According to B2GP-PLYP-D3(BJ)//ωB97X-D3(BJ), IrF(CO) → IrF + CO (gas phase) (remark: not checked against measurements; includes a large, rough spin-orbit shift) has a bond dissociation energy (BDE) at 0 K of 2.96 eV.